## CsTa₅W₂Si₁₄N₂₈ [Pm]
r2SCAN results
modulus of rigidity: 44 GPa
elastic modulus: 111 GPa

## Mg$_3$SiSe [R$\bar{3}$m, rhombohedral]
r²SCAN+rVV10 results
modulus of rigidity: 30 GPa
elastic modulus: 74 GPa

## CuZr2N2S2 [R3m]
r2SCAN results
modulus of rigidity: 43 GPa
elastic modulus: 116 GPa

## GaTeI [Pnma, orthorhombic]
r²SCAN+rVV10 results
modulus of rigidity: 11 GPa
elastic modulus: 27 GPa

## K2Cu2HfTe4 [C222]
r2SCAN results
modulus of rigidity: 13 GPa
elastic modulus: 33 GPa

## half-Heusler CuCdSb
PBEsol results
modulus of rigidity: 27 GPa
elastic modulus: 73 GPa

## NaSr$_4$Ni$_6$Zn$_2$Si [P$\bar{3}$m1, trigonal]
r²SCAN+rVV10 results
modulus of rigidity: 18 GPa
elastic modulus: 47 GPa

## La$_{12}$GaSn$_2$VO$_{24}$ [R$\bar{3}$, rhombohedral]
r2SCAN results
modulus of rigidity: 30 GPa
elastic modulus: 82 GPa

## Li3Mg13Al13As4Se8S20 [P-42m]
r2SCAN results
modulus of rigidity: 23 GPa
elastic modulus: 61 GPa

## Li$_3$Ta$_8$Ir$_8$Al$_3$Sn$_5$ [R3m, rhombohedral]
r2SCAN results
modulus of rigidity: 92 GPa
elastic modulus: 239 GPa

## Fe$_7$AlB$_6$ [P$\bar{1}$, triclinic]
r2SCAN results
modulus of rigidity: 161 GPa
elastic modulus: 391 GPa

## Y$_3$OsC [Cmcm, orthorhombic]
PBEsol results
modulus of rigidity: 36 GPa
elastic modulus: 96 GPa